| crystal | case | functional | remark | transition level above valence band of amorphous InGaZnO4 (+3/+2) [eV] |
|---|---|---|---|---|
| O vacancy with added N near the amorphous SiO$_2$/amorphous InGaZnO$_4$ interface (model 2) | 2.3 Å from interface 1 on the amorphous InGaZnO$_4$ side | HSE06 | one site in one model; the glass itself may hold the carrier; includes a wider rearrangement of the stack; an unsure charge correction; this method missed its lab check | 0.92 |